Computed values

Si(111), with one OH on each top Si atom, reaction O-H* + HfCl4 → O-HfCl3* + HCl (first ligand exchange), A = 1.15 nm² per surface cell by HSE06-D3(BJ)//r2SCAN+rVV10 (remark: not checked against measurements) → adsorption energy before reaction, E(adsorbed) − E(separated) -1.17 eV, ΔE_rxn from the separated reactants to the separated products -1.14 eV, reaction energy from separated reactants to adsorbed products, before desorption -1.21 eV, desorption energy of the gaseous product 0.07 eV